{"formula": "B19 TiPt", "sg": "Pmma", "xc": "GGA-PBEsol", "mean density of states in a window of roughly ±0.2 eV centred on EF [states/eV per atom]": 1.014, "mean magnitude of the group velocity on the Fermi surface [10⁵ m/s]": 3.379}
{"formula": "zinc telluride", "sg": "I-4m2, tetragonal", "case": "under -1% of biaxial strain in the (001) plane", "xc": "WC", "theoretical widest gap in the density of states around EF [eV]": 0.984, "theoretical E_LUMO − E_HOMO [eV]": 0.984, "expt.": "unstrained ZnTe (sphalerite, F-43m): band gap = 2.2 eV"}
{"formula": "VCrAs2", "sg": "Pmc21, orthorhombic", "xc": "GGA-PBEsol", "cell parameter a [Å]": 3.245, "unit-cell parameter b [Å]": 6.151, "cell length c [Å]": 5.667, "density [g/cm³]": 7.422, "mean nearest-neighbour distance [Å]": 2.386, "minimum interatomic distance [Å]": 2.367}
{"formula": "Mg3Zn2O5", "sg": "R-3m, rhombohedral", "xc": "GGA-PBE", "cell parameter a [Å]": 3.031, "cell length c [Å]": 37.09}
{"formula": "YAl3O6", "sg": "R3", "case": "Ge substituting for Al (site 1 of 3), 16.7% Ge", "xc": "r²SCAN", "cell parameter a [Å]": 5.041, "cell length c [Å]": 13.96, "doped-site bond distance d_avg, averaged over the 6 nearest neighbours [Å]": 2.172, "ΔV/V (per-atom volumes) [%]": 6.883}
{"formula": "B2NP", "sg": "P3m1", "case": "(11-20) surface, 8.7 Å film", "xc": "HSE", "IP [eV]": 5.15}
{"formula": "Ti2GeSi3", "sg": "C2", "xc": "MACE-MPA-0 (machine-learned potential)", "volume per atom [Å3/atom]": 14.5}
{"formula": "wurtzite lithium chloride", "case": "(10-10) surface plane, 13.6 Å film", "xc": "GGA-PBE", "CBM depth below vacuum [eV]": 1.71}
{"formula": "KCu4S3", "sg": "P4/mmm, tetragonal", "case": "point defect Se_S (4-fold site), 1 in 12", "xc": "r²SCAN", "cell parameter a [Å]": 3.864, "cell length c [Å]": 9.350, "doped-site bond distance d_avg, averaged over the 4 nearest neighbours [Å]": 2.422, "ΔV/V (per-atom volumes) [%]": 1.012}
{"formula": "Ti7WC4", "sg": "R3m", "case": "neutral C vacancy (next to 5 Ti and 1 W), 24-atom cell", "xc": "r²SCAN", "mean density of states in a window of roughly ±0.4 eV centred on EF [states/eV per atom]": 0.657}
{"formula": "indium antimonide", "case": "(110)-oriented film, about 12 Å thick, with Bi for the outermost Sb", "xc": "HSE06@PBE", "theoretical direct gap Eg,dir [eV]": 0.961}
{"formula": "ZnCdHg2S4", "sg": "P-42m, tetragonal", "xc": "GGA-PBEsol", "volume per atom [Å3/atom]": 23.8}
{"formula": "gahnite (zinc aluminate)", "case": "point defect Li_Zn, 1 in 4", "xc": "LDA", "cell parameter a [Å]": 8.004, "doped-site bond distance d_avg, averaged over the 4 nearest neighbours [Å]": 1.925, "ΔV/V (per-atom volumes) [%]": -0.800}
{"formula": "Mg2CdZnO4", "sg": "Pm, monoclinic", "case": "point defect V_O (q = 0) (next to 1 Cd, 1 Mg and 2 Zn), under +0.8% of biaxial strain in the (001) plane (on the ordered crystal's own axes), 32-atom cell", "xc": "PBE0@PBE", "theoretical widest gap in the density of states around EF [eV]": 3.198, "theoretical E_LUMO − E_HOMO [eV]": 3.198}
{"formula": "iron monoantimonide", "sg": "Cmcm, orthorhombic", "xc": "GGA-PBEsol", "mean density of states in a window of roughly ±0.4 eV centred on EF [states/eV per atom]": 0.836, "largest on-site spin moment [Bohr magnetons]": 1.433}
{"formula": "Na3AlP2", "sg": "C2/c, monoclinic", "case": "point defect Si_P, 1 in 8", "xc": "PBEsol0", "theoretical E_LUMO − E_HOMO [eV]": 1.404, "net spin magnetisation per cell [Bohr magnetons]": 1, "largest on-site spin moment [Bohr magnetons]": 0.196}
{"formula": "Ga2PAs", "sg": "Pmn21", "case": "(100) surface, 3.9 Å film", "xc": "GGA-PBEsol", "mean nearest-neighbour distance [Å]": 2.323, "film thickness t from the outermost nuclear positions [Å]": 2.587, "minimum interatomic distance [Å]": 2.285}
{"formula": "CuZnSTe", "sg": "R3m, rhombohedral", "xc": "PBEsol+D3(BJ)", "mean density of states in a window of roughly ±0.2 eV centred on EF [states/eV per atom]": 0.406, "mean magnitude of the group velocity on the Fermi surface [10⁵ m/s]": 4.676}
{"formula": "Ag5Pb2O6", "sg": "P-31m, trigonal", "xc": "r2SCAN+rVV10", "mean density of states in a window of roughly ±0.4 eV centred on EF [states/eV per atom]": 0.102}
{"formula": "normal spinel magnesium orthotitanate", "sg": "Fd-3m, cubic", "case": "point defect Cl_O, 12.5% Cl", "xc": "GGA-PBEsol", "theoretical widest gap in the density of states around EF [eV]": 2.932, "theoretical E_LUMO − E_HOMO [eV]": 0.494}
{"formula": "pyrite palladium diselenide", "case": "(010) surface plane, 12.7 Å film", "xc": "GGA-PBE", "remark": "doubtful: it includes the strain energy of another functional's geometry", "surface energy γ [J m⁻²]": 0.08}
{"formula": "SnSi4C2Ge3", "sg": "Cm, monoclinic", "xc": "LDA", "mean density of states in a window of roughly ±0.4 eV centred on EF [states/eV per atom]": 0.061}
{"formula": "RuAsN", "sg": "Pmn21", "case": "(100) surface, 4.2 Å film", "xc": "GGA-PBEsol", "remark": "doubtful", "mean density of states in a window of roughly ±0.2 eV centred on EF [states/eV per atom]": 0.269}
{"formula": "W2S3Se", "sg": "Cm, monoclinic", "xc": "PBE+D3(BJ)", "theoretical direct gap Eg,dir [eV]": 1.516}
{"formula": "Mg2Zn2S3Se", "sg": "P3m1, trigonal", "case": "(11-20) surface plane, 7.9 Å film", "xc": "r2SCANh", "theoretical direct gap Eg,dir [eV]": 3.766}
{"formula": "HgZnSe2", "sg": "R3m, rhombohedral", "case": "(11-20) surface plane, 4.2 Å film", "xc": "GGA-PBE", "surface energy γ [J m⁻²]": 0.13}
{"formula": "Pt2GeSi", "sg": "P21/m, monoclinic", "case": "(010) surface plane, 3.7 Å film", "xc": "GGA-PBE", "E_vac − EF [eV]": 4.81}
{"formula": "Pt2TeSSe2", "case": "free-standing 2D crystal", "xc": "GGA-PBEsol", "remark": "doubtful: the cell and its end members may not have kept one structure", "mixing enthalpy ΔH_mix with respect to PtSSe and PtTeSe in the same 2D structure [meV/atom]": -4.908}
{"formula": "cesium hexafluoroarsenate", "sg": "R-3, rhombohedral", "case": "(11-20) surface plane, 3.7 Å film", "xc": "r²SCAN", "CBM depth below vacuum [eV]": 2.73}
{"formula": "GaAl2P3", "sg": "I-4m2, tetragonal", "case": "(100) surface plane, 3.9 Å film", "xc": "GGA-PBE", "surface energy γ [J m⁻²]": 0.67}
{"formula": "LiInAsCl", "sg": "R3m", "xc": "GGA-PBEsol", "volume per atom [Å3/atom]": 25.8}
{"formula": "CoNi3Ge2Si2", "sg": "Pm, monoclinic", "xc": "rSCAN", "mean density of states in a window of roughly ±0.4 eV centred on EF [states/eV per atom]": 0.317}